Calculated properties

O vacancy with added N near the interface of amorphous HfO2 on monolayer WSe2, 2.0 Å into the amorphous HfO2 from interface 1; HSE06+D3(BJ) (remark: one site in one model; this method missed its lab check); isotropic N-14 hyperfine coupling constant of the atom with the largest spin density, charge state 0 19.2 MHz